Relaxed structures from a DFT study of these cases:
- a Si vacancy with added 3 H near the interface of pseudomorphic Si0.75Ge0.25 on Si(001)
- a Si vacancy near the interface of pseudomorphic Si0.75Ge0.25 on Si(001)

They can include metastable forms and reference structures, such as a clean host or a free molecule. Learned potentials proposed many of the starting structures, and made any amorphous part.

A periodic cell (Ge30H3Si209, charge +1), relaxed in HSE06:
242
Lattice="12.174 0 0 0 12.174 0 0 0 32.9198" pbc="T T T"
Si 7.919 0.589 0.678
Si 11.567 1.847 0.682
Si 3.041 3.021 0.702
Si 6.682 4.278 0.682
Ge 10.345 5.465 0.706
Si 1.832 6.673 0.697
Si 5.471 7.916 0.697
Ge 9.123 9.125 0.703
Ge 0.633 10.298 0.678
Si 4.274 11.555 0.704
Si 2.409 4.839 2.048
Si 6.109 6.1 2.044
Ge 0.019 0.016 2.073
Si 3.666 1.202 2.067
Ge 7.314 2.433 2.074
Si 10.972 3.621 2.096
Si 9.754 7.3 2.11
Si 1.233 8.466 2.093
Si 4.859 9.728 2.075
Si 8.476 10.969 2.077
Si 0.608 4.262 3.446
Ge 4.252 5.482 3.425
Si 7.915 6.697 3.425
Si 3.041 9.119 3.448
Si 6.673 10.34 3.446
Si 1.874 0.594 3.451
Si 5.473 1.781 3.45
Si 9.169 3.014 3.468
Si 11.586 7.882 3.462
Ge 10.314 11.558 3.484
Ge 1.22 2.418 4.848
Ge 8.54 4.865 4.841
Si 0.007 6.064 4.839
Si 3.61 7.305 4.825
Si 7.301 8.505 4.773
Si 10.984 9.696 4.815
Si 2.469 10.952 4.806
Si 6.094 12.159 4.827
Si 9.729 1.228 4.886
Ge 4.872 3.61 4.865
Si 7.89 0.626 6.208
Si 6.714 4.231 6.247
Si 10.393 5.448 6.237
Si 1.823 6.663 6.207
Ge 5.484 7.865 6.183
Ge 9.143 9.066 6.182
Ge 0.629 10.356 6.216
Si 4.262 11.591 6.178
Si 11.553 1.806 6.251
Si 3.034 3.029 6.272
Si 0.007 0.014 7.638
Si 3.65 1.189 7.594
Si 7.312 2.42 7.607
Si 10.984 3.63 7.611
Si 2.423 4.859 7.606
Si 6.085 6.035 7.601
Si 9.734 7.238 7.597
Si 1.203 8.471 7.57
Ge 4.894 9.763 7.587
Ge 8.56 10.962 7.598
Si 5.469 1.81 8.938
Si 7.917 6.615 8.937
Si 1.839 0.616 8.986
Si 9.159 3.002 8.954
Si 0.619 4.252 8.997
Si 4.27 5.405 8.952
Ge 11.553 7.903 9.001
Ge 3.006 9.147 8.982
Si 6.717 10.359 8.985
Si 10.384 11.569 9.021
Si 4.843 3.584 10.328
Si 8.533 4.812 10.293
Ge 6.132 0.016 10.38
Si 9.737 1.206 10.362
Si 1.254 2.439 10.358
Si 0.02 6.061 10.38
Ge 3.619 7.198 10.394
Ge 7.388 8.481 10.355
Si 10.963 9.759 10.404
Si 2.374 10.969 10.381
Si 6.709 4.18 11.594
Si 5.404 8.151 11.581
Ge 11.588 1.794 11.748
Ge 10.313 5.506 11.738
Si 7.953 0.654 11.793
Si 3.043 3.036 11.757
Si 1.781 6.655 11.816
Si 9.163 9.181 11.8
Si 0.605 10.34 11.779
Ge 4.226 11.574 11.751
H 6.301 5.434 12.284
Si 7.3 2.486 13.126
Si 9.749 7.361 13.149
Si 1.249 8.53 13.132
Si 3.605 1.231 13.167
Ge 10.928 3.652 13.18
Si 2.389 4.829 13.16
Si 8.537 10.997 13.159
Si 0.009 12.135 13.17
Ge 4.891 9.712 13.27
H 5.177 5.949 13.715
H 6.86 6.533 13.738
Si 1.817 0.576 14.533
Ge 5.464 1.853 14.532
Si 9.066 3.095 14.543
Si 0.601 4.247 14.538
Ge 11.582 7.964 14.534
Si 10.354 11.572 14.533
Si 4.1 5.479 14.617
Si 8.02 6.809 14.617
Si 2.997 9.105 14.588
Si 6.768 10.387 14.585
Si 6.08 0.006 15.938
Ge 9.705 1.242 15.918
Ge 1.22 2.422 15.935
Si 4.857 3.693 15.943
Si 8.506 4.91 15.924
Ge 0.013 6.077 15.949
Si 10.945 9.79 15.943
Si 2.426 10.957 15.922
Si 3.613 7.317 15.976
Si 7.338 8.579 15.975
Si 7.875 0.613 17.322
Si 11.544 1.841 17.33
Si 3.064 3.062 17.32
Si 6.686 4.299 17.289
Si 10.317 5.479 17.315
Si 5.48 7.932 17.287
Si 9.147 9.172 17.333
Si 0.602 10.372 17.298
Si 4.25 11.568 17.285
Si 1.829 6.719 17.362
Si 12.165 0.013 18.671
Si 3.655 1.222 18.659
Si 7.29 2.462 18.653
Si 10.943 3.667 18.678
Si 2.437 4.876 18.685
Si 6.081 6.112 18.661
Si 9.736 7.32 18.667
Si 1.2 8.553 18.68
Si 4.863 9.75 18.655
Si 8.517 10.982 18.688
Si 1.824 0.623 20.02
Si 5.475 1.839 20.021
Si 9.115 3.054 20.025
Si 0.601 4.273 20.03
Si 4.263 5.493 20.03
Si 7.907 6.713 20.023
Si 11.555 7.927 20.034
Si 3.039 9.149 20.024
Si 6.685 10.356 20.025
Si 10.345 11.582 20.038
Si 6.084 0.012 21.381
Si 9.733 1.233 21.389
Si 1.213 2.445 21.383
Si 4.868 3.662 21.384
Si 8.514 4.883 21.38
Si 12.171 6.1 21.387
Si 3.647 7.319 21.382
Si 7.296 8.533 21.386
Si 10.946 9.751 21.391
Si 2.432 10.972 21.383
Si 7.909 0.614 22.742
Si 11.562 1.837 22.743
Si 3.04 3.054 22.739
Si 6.693 4.268 22.742
Si 10.343 5.486 22.739
Si 1.824 6.707 22.742
Si 5.473 7.922 22.742
Si 9.122 9.139 22.746
Si 0.605 10.358 22.74
Si 4.258 11.578 22.74
Si 12.169 0.008 24.099
Si 3.648 1.228 24.098
Si 7.302 2.44 24.099
Si 10.954 3.662 24.1
Si 2.432 4.878 24.098
Si 6.083 6.093 24.098
Si 9.735 7.31 24.099
Si 1.214 8.531 24.099
Si 4.866 9.749 24.097
Si 8.517 10.964 24.104
Si 1.822 0.616 25.455
Si 5.476 1.83 25.455
Si 9.128 3.045 25.456
Si 0.607 4.268 25.457
Si 4.258 5.482 25.455
Si 7.911 6.697 25.456
Si 11.562 7.917 25.456
Si 3.041 9.138 25.454
Si 6.691 10.351 25.458
Si 10.345 11.57 25.459
Si 6.082 0.003 26.814
Si 9.738 1.221 26.818
Si 1.216 2.441 26.815
Si 4.868 3.654 26.812
Si 8.517 4.868 26.814
Si 12.171 6.091 26.816
Si 3.65 7.309 26.808
Si 7.304 8.523 26.812
Si 10.955 9.742 26.815
Si 2.433 10.963 26.812
Si 7.908 0.608 28.171
Si 11.566 1.83 28.174
Si 3.045 3.045 28.171
Si 6.692 4.256 28.172
Si 10.344 5.473 28.17
Si 1.827 6.699 28.169
Si 5.478 7.909 28.165
Si 9.129 9.131 28.171
Si 0.61 10.349 28.169
Si 4.257 11.567 28.173
Si 0.005 0 29.526
Si 3.652 1.22 29.532
Si 7.298 2.429 29.532
Si 10.956 3.652 29.537
Si 2.437 4.872 29.526
Si 6.078 6.082 29.526
Si 9.733 7.298 29.524
Si 1.221 8.524 29.527
Si 4.872 9.734 29.52
Si 8.521 10.958 29.53
Si 1.829 0.605 30.889
Si 5.476 1.822 30.898
Si 9.125 3.034 30.888
Si 0.618 4.26 30.886
Si 4.257 5.475 30.894
Si 7.903 6.691 30.879
Si 11.564 7.902 30.872
Si 3.056 9.12 30.883
Si 6.692 10.344 30.883
Si 10.352 11.569 30.88
Si 1.222 2.432 32.247
Si 8.495 4.86 32.231
Si 0.02 6.09 32.237
Si 7.275 8.509 32.234
Si 10.954 9.729 32.211
Si 2.478 10.955 32.231
Si 9.745 1.212 32.252
Si 4.858 3.647 32.258
Si 3.651 7.298 32.259
Si 6.09 12.164 32.251

A periodic cell (Ge30H3Si209, net moment 1 μB), relaxed in HSE06:
242
Lattice="12.174 0 0 0 12.174 0 0 0 32.9198" pbc="T T T"
Si 7.917 0.6 0.68
Si 11.566 1.857 0.684
Si 3.04 3.032 0.704
Si 6.681 4.289 0.683
Ge 10.347 5.478 0.707
Si 1.832 6.683 0.701
Si 5.471 7.926 0.7
Ge 9.123 9.136 0.708
Ge 0.633 10.308 0.683
Si 4.274 11.564 0.708
Si 6.111 6.111 2.048
Ge 0.018 0.027 2.078
Si 3.666 1.215 2.069
Ge 7.315 2.446 2.075
Si 10.976 3.637 2.096
Si 2.411 4.85 2.052
Si 9.757 7.311 2.115
Si 1.235 8.477 2.1
Si 4.86 9.738 2.08
Si 8.474 10.981 2.08
Ge 4.253 5.497 3.431
Si 7.916 6.712 3.43
Si 1.873 0.61 3.455
Si 5.473 1.797 3.452
Si 9.172 3.035 3.465
Si 0.609 4.277 3.452
Si 11.589 7.894 3.469
Si 3.044 9.133 3.457
Si 6.674 10.353 3.452
Ge 10.311 11.57 3.488
Si 6.093 0.003 4.827
Ge 8.542 4.881 4.846
Si 0.014 6.079 4.85
Si 3.616 7.319 4.834
Si 7.302 8.518 4.781
Si 10.982 9.71 4.82
Si 2.47 10.972 4.81
Si 9.732 1.253 4.879
Ge 1.224 2.434 4.856
Ge 4.876 3.626 4.871
Si 7.897 0.652 6.198
Si 10.395 5.465 6.245
Si 1.83 6.682 6.221
Ge 5.486 7.885 6.196
Ge 9.144 9.08 6.194
Ge 0.627 10.37 6.216
Si 4.263 11.613 6.184
Si 11.551 1.822 6.254
Si 3.038 3.051 6.281
Si 6.716 4.253 6.255
Si 0.009 0.031 7.638
Si 3.659 1.217 7.604
Si 7.313 2.438 7.607
Si 10.986 3.645 7.617
Si 2.44 4.881 7.623
Si 6.089 6.052 7.615
Si 9.732 7.247 7.613
Si 1.215 8.5 7.577
Ge 4.886 9.789 7.588
Ge 8.559 10.996 7.586
Si 1.841 0.635 8.986
Si 5.479 1.842 8.956
Si 9.159 3.012 8.959
Si 0.625 4.268 9
Si 4.277 5.446 8.985
Si 7.912 6.646 8.964
Ge 11.564 7.914 9.002
Ge 3.01 9.146 8.996
Si 6.729 10.383 8.961
Si 10.388 11.574 9.018
Si 8.531 4.818 10.302
Ge 7.342 8.544 10.323
Ge 6.122 0.027 10.371
Si 9.741 1.208 10.363
Si 1.264 2.458 10.361
Si 4.866 3.624 10.354
Si 0.039 6.076 10.39
Ge 3.667 7.27 10.406
Si 10.962 9.762 10.411
Si 2.379 10.992 10.371
Si 6.759 4.121 11.648
Ge 11.598 1.795 11.745
Ge 10.325 5.497 11.73
Si 5.5 8.025 11.717
Si 7.966 0.597 11.785
Si 3.053 3.072 11.763
Si 1.82 6.683 11.802
Si 9.143 9.156 11.771
Si 0.612 10.347 11.769
Ge 4.211 11.615 11.762
H 6.458 5.269 12.527
H 6.006 6.961 12.608
Si 7.337 2.407 13.127
Si 9.682 7.327 13.128
Si 1.24 8.532 13.127
Si 3.602 1.263 13.155
Ge 10.957 3.654 13.181
Si 2.451 4.875 13.159
Ge 4.864 9.766 13.191
Si 8.536 10.952 13.156
Si 0.01 12.133 13.167
H 5.402 5.861 13.959
Si 1.823 0.575 14.525
Ge 5.471 1.835 14.533
Si 9.088 3.07 14.539
Si 0.646 4.258 14.529
Ge 11.544 7.945 14.507
Si 10.351 11.555 14.522
Si 7.972 6.739 14.604
Si 3.014 9.108 14.56
Si 6.729 10.368 14.557
Si 4.165 5.454 14.67
Ge 9.709 1.22 15.918
Ge 1.22 2.415 15.93
Si 8.494 4.879 15.915
Ge -0.001 6.072 15.934
Si 7.296 8.538 15.922
Si 10.93 9.768 15.928
Si 2.422 10.942 15.909
Si 6.078 12.156 15.934
Si 4.846 3.647 15.979
Si 3.608 7.317 15.966
Si 7.871 0.599 17.316
Si 11.546 1.828 17.325
Si 3.053 3.028 17.34
Si 6.685 4.273 17.298
Si 10.31 5.457 17.305
Si 1.82 6.712 17.346
Si 5.468 7.92 17.284
Si 9.117 9.142 17.294
Si 0.593 10.357 17.282
Si 4.243 11.552 17.28
Si 9.723 7.306 18.646
Si 3.648 1.194 18.671
Si 7.292 2.442 18.659
Si 10.942 3.652 18.676
Si 2.43 4.868 18.676
Si 6.077 6.098 18.654
Si 1.194 8.542 18.67
Si 4.858 9.739 18.653
Si 8.507 10.957 18.67
Si 12.163 12.17 18.663
Si 1.815 0.601 20.024
Si 5.472 1.824 20.022
Si 9.116 3.04 20.026
Si 0.599 4.262 20.026
Si 4.258 5.482 20.024
Si 7.902 6.702 20.015
Si 11.544 7.916 20.018
Si 3.033 9.136 20.019
Si 6.681 10.346 20.021
Si 10.337 11.565 20.023
Si 6.082 0 21.381
Si 9.731 1.216 21.383
Si 1.21 2.433 21.379
Si 4.863 3.652 21.379
Si 8.51 4.873 21.375
Si 12.163 6.092 21.378
Si 3.642 7.309 21.378
Si 7.292 8.523 21.38
Si 10.94 9.739 21.382
Si 2.426 10.955 21.386
Si 7.907 0.605 22.741
Si 11.558 1.826 22.738
Si 3.036 3.045 22.736
Si 6.689 4.261 22.737
Si 10.338 5.479 22.735
Si 1.817 6.699 22.736
Si 5.468 7.914 22.738
Si 9.117 9.131 22.741
Si 0.597 10.345 22.738
Si 4.254 11.568 22.739
Si 12.166 0 24.096
Si 3.646 1.22 24.096
Si 7.3 2.434 24.095
Si 10.95 3.654 24.095
Si 2.427 4.872 24.093
Si 6.079 6.087 24.095
Si 9.732 7.304 24.096
Si 1.209 8.522 24.098
Si 4.864 9.741 24.096
Si 8.515 10.957 24.102
Si 1.82 0.612 25.453
Si 5.473 1.826 25.453
Si 9.125 3.042 25.454
Si 0.602 4.264 25.453
Si 4.254 5.478 25.451
Si 7.907 6.694 25.454
Si 11.558 7.913 25.455
Si 3.037 9.133 25.452
Si 6.688 10.347 25.457
Si 10.343 11.566 25.458
Si 6.08 0.001 26.813
Si 9.736 1.219 26.817
Si 1.213 2.439 26.813
Si 4.865 3.652 26.809
Si 8.515 4.866 26.813
Si 12.168 6.088 26.815
Si 3.647 7.306 26.807
Si 7.302 8.521 26.812
Si 10.953 9.74 26.814
Si 2.432 10.961 26.811
Si 7.906 0.609 28.171
Si 11.564 1.831 28.174
Si 3.042 3.046 28.17
Si 6.689 4.258 28.171
Si 10.341 5.474 28.171
Si 1.824 6.699 28.168
Si 5.475 7.91 28.164
Si 9.127 9.132 28.172
Si 0.608 10.35 28.169
Si 4.256 11.568 28.172
Si 0.004 0.003 29.527
Si 3.651 1.222 29.532
Si 7.297 2.432 29.532
Si 10.954 3.654 29.537
Si 2.436 4.874 29.526
Si 6.077 6.084 29.526
Si 9.732 7.301 29.524
Si 1.221 8.526 29.527
Si 4.872 9.736 29.52
Si 8.52 10.96 29.531
Si 1.828 0.61 30.891
Si 5.473 1.827 30.899
Si 9.123 3.04 30.889
Si 0.616 4.266 30.887
Si 4.255 5.48 30.895
Si 7.901 6.697 30.88
Si 11.564 7.909 30.872
Si 3.055 9.125 30.885
Si 6.691 10.349 30.884
Si 10.351 11.574 30.882
Si 1.222 2.439 32.248
Si 8.495 4.868 32.233
Si 0.022 6.1 32.238
Si 7.276 8.515 32.237
Si 10.955 9.736 32.214
Si 2.478 10.961 32.234
Si 9.744 1.219 32.254
Si 4.857 3.655 32.259
Si 3.652 7.305 32.261
Si 6.088 12.171 32.253

A periodic cell (Ge30H3Si209, charge -1), relaxed in HSE06:
242
Lattice="12.174 0 0 0 12.174 0 0 0 32.9198" pbc="T T T"
Si 7.914 0.598 0.682
Si 11.564 1.853 0.688
Si 3.038 3.029 0.706
Si 6.679 4.287 0.686
Ge 10.344 5.474 0.71
Si 1.83 6.679 0.703
Si 5.47 7.924 0.703
Ge 9.121 9.133 0.711
Ge 0.63 10.305 0.686
Si 4.272 11.562 0.71
Ge 0.012 0.023 2.083
Si 3.663 1.212 2.073
Ge 7.311 2.443 2.08
Si 10.972 3.632 2.1
Si 2.408 4.847 2.057
Si 6.107 6.108 2.052
Si 9.752 7.307 2.119
Si 1.23 8.472 2.102
Si 4.856 9.735 2.084
Si 8.468 10.978 2.082
Ge 4.25 5.493 3.438
Si 7.912 6.708 3.436
Si 1.869 0.606 3.458
Si 5.469 1.795 3.458
Si 9.167 3.033 3.472
Si 0.605 4.272 3.455
Si 11.584 7.889 3.473
Si 3.038 9.128 3.459
Si 6.669 10.351 3.458
Ge 10.302 11.568 3.493
Si 6.088 0.001 4.834
Si 3.611 7.317 4.84
Si 7.294 8.515 4.788
Si 10.967 9.705 4.821
Si 2.464 10.966 4.812
Si 9.723 1.25 4.887
Ge 1.216 2.429 4.861
Ge 4.872 3.622 4.88
Ge 8.534 4.878 4.856
Si 0.008 6.073 4.854
Si 7.888 0.655 6.211
Si 1.825 6.675 6.225
Ge 5.481 7.879 6.207
Ge 9.134 9.072 6.204
Ge 0.612 10.37 6.212
Si 4.256 11.609 6.187
Si 11.541 1.824 6.263
Si 3.03 3.043 6.285
Si 6.71 4.25 6.27
Si 10.39 5.46 6.252
Si 0.001 0.028 7.643
Si 3.66 1.212 7.609
Si 7.305 2.437 7.628
Si 10.966 3.641 7.632
Si 2.439 4.872 7.629
Si 6.08 6.049 7.632
Si 9.714 7.234 7.624
Si 1.194 8.498 7.567
Ge 4.881 9.788 7.595
Ge 8.549 10.992 7.593
Si 1.837 0.633 8.985
Si 5.461 1.864 8.976
Si 9.134 3.042 8.992
Si 0.617 4.263 8.997
Si 4.273 5.416 9.001
Si 7.908 6.617 8.988
Ge 11.551 7.908 9.002
Ge 2.985 9.149 8.98
Si 6.724 10.382 8.977
Si 10.377 11.579 9.025
Ge 7.333 8.527 10.326
Ge 6.126 0.042 10.373
Si 9.724 1.216 10.365
Si 1.264 2.456 10.361
Si 4.942 3.646 10.411
Si 8.413 4.79 10.382
Si 0.016 6.065 10.389
Ge 3.637 7.271 10.371
Si 10.952 9.76 10.41
Si 2.379 10.991 10.371
Ge 11.59 1.798 11.74
Si 3.069 3.069 11.739
Ge 10.286 5.487 11.71
Si 5.471 7.981 11.685
Si 7.952 0.639 11.804
Si 6.628 4.417 11.847
Si 1.806 6.671 11.79
Si 9.136 9.152 11.777
Si 0.61 10.344 11.766
Ge 4.223 11.599 11.764
H 5.904 6.764 12.402
Si 3.607 1.262 13.145
Si 7.293 2.514 13.05
Si 2.403 4.846 13.145
Si 9.732 7.333 13.131
Si 1.256 8.53 13.12
Si 8.536 10.967 13.144
Ge 10.923 3.653 13.174
Ge 4.886 9.731 13.183
Si 0.01 12.134 13.161
H 5.271 5.735 13.745
H 6.903 6.3 13.803
Si 1.829 0.573 14.513
Ge 5.493 1.843 14.501
Si 9.049 3.067 14.515
Si 0.612 4.244 14.515
Ge 11.575 7.953 14.504
Si 10.353 11.554 14.515
Si 4.124 5.429 14.624
Si 8.037 6.747 14.633
Si 3.03 9.106 14.551
Si 6.745 10.361 14.552
Ge 9.707 1.228 15.896
Ge 1.224 2.414 15.919
Si 4.855 3.648 15.949
Si 8.541 4.87 15.938
Ge 0.019 6.07 15.93
Si 3.634 7.305 15.939
Si 7.334 8.554 15.941
Si 10.949 9.774 15.924
Si 2.434 10.942 15.899
Si 6.085 12.162 15.91
Si 7.877 0.597 17.301
Si 11.548 1.825 17.311
Si 3.066 3.031 17.322
Si 6.694 4.278 17.279
Si 10.342 5.454 17.319
Si 1.848 6.709 17.331
Si 5.487 7.917 17.27
Si 9.143 9.153 17.306
Si 0.61 10.359 17.277
Si 4.257 11.554 17.265
Si 7.296 2.443 18.643
Si 6.088 6.096 18.646
Si 4.867 9.736 18.638
Si 3.656 1.196 18.657
Si 10.96 3.645 18.677
Si 2.444 4.865 18.667
Si 9.741 7.306 18.65
Si 1.21 8.537 18.659
Si 8.519 10.965 18.668
Si 12.171 12.172 18.654
Si 1.825 0.603 20.014
Si 5.48 1.823 20.012
Si 9.121 3.039 20.016
Si 0.615 4.259 20.024
Si 4.269 5.481 20.017
Si 7.912 6.702 20.009
Si 11.562 7.916 20.016
Si 3.044 9.136 20.01
Si 6.689 10.344 20.011
Si 10.348 11.569 20.02
Si 9.738 1.219 21.378
Si 1.222 2.431 21.376
Si 4.872 3.65 21.373
Si 8.519 4.872 21.369
Si 0.001 6.09 21.375
Si 3.651 7.307 21.371
Si 7.3 8.522 21.374
Si 10.951 9.739 21.377
Si 2.435 10.955 21.376
Si 6.088 12.172 21.372
Si 7.913 0.604 22.735
Si 11.566 1.827 22.734
Si 3.046 3.044 22.733
Si 6.697 4.259 22.732
Si 10.347 5.478 22.729
Si 1.827 6.698 22.733
Si 5.476 7.913 22.733
Si 9.126 9.13 22.735
Si 0.607 10.346 22.733
Si 4.261 11.567 22.732
Si -0.001 0 24.093
Si 3.653 1.218 24.093
Si 7.306 2.432 24.091
Si 10.957 3.654 24.092
Si 2.434 4.87 24.09
Si 6.086 6.085 24.091
Si 9.738 7.302 24.091
Si 1.216 8.522 24.094
Si 4.869 9.74 24.091
Si 8.521 10.955 24.097
Si 4.26 5.477 25.449
Si 3.043 9.133 25.449
Si 1.825 0.611 25.45
Si 5.479 1.824 25.45
Si 9.131 3.04 25.45
Si 0.609 4.263 25.451
Si 7.913 6.692 25.45
Si 11.563 7.912 25.451
Si 6.694 10.345 25.453
Si 10.348 11.565 25.454
Si 9.739 1.217 26.814
Si 1.217 2.437 26.811
Si 4.869 3.65 26.808
Si 8.519 4.864 26.81
Si 12.172 6.087 26.812
Si 3.651 7.304 26.805
Si 7.306 8.518 26.809
Si 10.957 9.738 26.812
Si 2.435 10.959 26.809
Si 6.085 12.172 26.811
Si 7.91 0.607 28.17
Si 11.567 1.828 28.172
Si 3.046 3.044 28.169
Si 6.692 4.256 28.17
Si 10.344 5.472 28.169
Si 1.828 6.697 28.167
Si 5.479 7.908 28.163
Si 9.13 9.13 28.17
Si 0.611 10.348 28.167
Si 4.259 11.566 28.171
Si 0.006 0 29.527
Si 3.652 1.22 29.532
Si 7.298 2.429 29.532
Si 10.956 3.651 29.537
Si 2.437 4.872 29.526
Si 6.079 6.082 29.526
Si 9.733 7.299 29.524
Si 1.222 8.524 29.527
Si 4.873 9.733 29.52
Si 8.521 10.957 29.53
Si 1.829 0.608 30.892
Si 5.474 1.825 30.899
Si 9.124 3.037 30.89
Si 0.616 4.263 30.888
Si 4.256 5.478 30.896
Si 7.902 6.694 30.88
Si 11.564 7.906 30.873
Si 3.055 9.123 30.886
Si 6.692 10.347 30.885
Si 10.352 11.572 30.882
Si 8.494 4.864 32.234
Si 0.02 6.096 32.24
Si 7.274 8.512 32.239
Si 10.954 9.732 32.215
Si 2.476 10.958 32.236
Si 9.743 1.216 32.255
Si 1.22 2.436 32.251
Si 4.856 3.652 32.261
Si 3.651 7.302 32.264
Si 6.087 12.168 32.254
